With HISS, we obtain for the (010) surface of Au7Zn2Ga2 in Imm2 (12.4 Å film) a calculated band-gap energy of 0.00 eV.
Calculations on TiTe2 in P63mc with rVV10 yield a ΔHf of -0.64 eV per atom. Experimentally, TiTe2 (P-3m1) has a formation enthalpy of -50.9 kcal/mol, or -0.736 eV/atom.
Calculations on Ni9PtMn2 (0001) in P-3m1 (18.4 Å film) with DFT (PBEsol) yield a mean distance to the closest neighbouring atom of 2.478 Å, a separation of the film's two opposite outermost atomic planes of 16.55 Å and a smallest interatomic separation of 2.460 Å.
Calculations on PdBaSe2 in Cmcm with HSE06 hybrid DFT yield a calculated band-gap energy of 1.16 eV.
Calculations on a sheet of MgPbBr4 in P2/m (1 layer) with r2SCAN+D3(BJ) yield a hole eff. mass (directional harmonic avg.) of 0.872 m_0.
With HSE06 hybrid DFT, we obtain for Zr8Ir3Rh3Co2 in Cm a calculated band-gap energy of 0.00 eV.
Calculations on strontium indate in P2_1/m with DSH yield an optical transition energy (median) of 11.35 eV.
Calculations on SrLiP in P-6m2 with HSE06 hybrid DFT yield a calculated largest eigenvalue gap in the neighborhood of the Fermi level of 1.430 eV and a calculated energy of the lowest unoccupied state relative to the highest occupied state of 1.430 eV.